bismuth scandium aluminum oxide (Bi2ScAlO6) (R3, no. 146), (0001) plane strained biaxially by +1.5% by r2SCAN → V/N 13 Å3/atom